With Stillinger-Weber (force field), we obtain for Cd4Hg2SeSTe4 in C222, orthorhombic (-0.5% equibiaxial strain in (001)) a volume of 31 Å³ per atom.
Calculations on BaZnO2 in P4/nmm with HSE06+BSE yield a refractive index at 589 nm with excitons of 2.160.
With r2SCAN, we obtain for Cr6FeCoB4 in Amm2 (-1.6% biaxial strain in the (001) plane) a density of states within about 0.4 eV of the Fermi level of 0.701 states/eV per atom, an energy relative to the unstrained cell of 9.597 meV/atom and a mean in-plane stress, positive in tension of -10.79 GPa.
With r2SCAN, we obtain for Ba6Bi3N2 in I4/mmm, tetragonal (uniaxial strain ε = -1% along [110]) a volume of 38 Å³ per atom.
With SevenNet-l3i5 (machine-learned potential), we obtain for Sc3NiGa2Al3 in P-62m, hexagonal an elastic constant C44 of 47.35 GPa, a Poisson's ratio (Hill average) of 0.334, a longitudinal speed of sound in a polycrystal of 5.621 km/s, a transverse speed of sound in a polycrystal of 2.807 km/s and an elastic Debye temperature of 362.5 K.
Calculations on MnFe5CoNi in Immm (+3% biaxial strain in the (001) plane, other dimensions held) with r2SCAN yield a calculated band gap of 0.0 eV.
With HSE06, we obtain for Heusler FeCo2In in Fm-3m a calculated band gap of 0.0 eV.
With r2SCAN+D3(BJ), we obtain for HfSn2SSe5 in P3m1, trigonal (uniaxial strain ε = -0.75% along [1-100]) a hole mass (harmonic mean over directions) of 0.515 m_e, an energy relative to the unstrained cell of 0.533 meV/atom and a uniaxial stress, positive in tension of -0.853 GPa.
With vdW-DF2, we obtain for Ni2Cu2Sn3 in Amm2, orthorhombic a density of states within about 0.2 eV of the Fermi level of 0.556 states/eV per atom.
With PBEsol, we obtain for Hf3FeCo2 in P-3m1, trigonal a density of states within about 0.4 eV of the Fermi level of 0.757 states/eV per atom, a spin polarisation near the Fermi level of 12.60 % and a largest spin moment on one atom of 0.889 μB.
Calculations on VNbTaO6 in P42nm, tetragonal with SevenNet-l3i5 (machine-learned potential) (remark: not the ground state) yield a lowest optical phonon at the zone centre (negative if imaginary) of 38.02 cm⁻¹.
With PBEsol, we obtain for PbIn2SnO6 in R-3 a volume of 16 Å³ per atom.
Calculations on Ta2Mo5 in R-3m, rhombohedral with MS0 yield a density of states within about 0.2 eV of the Fermi level of 0.445 states/eV per atom.
Calculations on SrGaSiH in P3m1, trigonal (+1.2% equibiaxial strain in (10-10)) with PBEsol+D3 yield an energy relative to the unstrained cell of 1.804 meV/atom and a mean in-plane stress, positive in tension of 1.314 GPa.
With MACE-MPA-0 (machine-learned potential), we obtain for CaCuPH in P63mc a bulk modulus of 68 GPa.
Calculations on ordered Si0.125Ge0.875 in P-4m2, tetragonal (uniaxial strain ε = -3% along [001]) with r2SCAN yield a mean transverse strain of 0.835 %.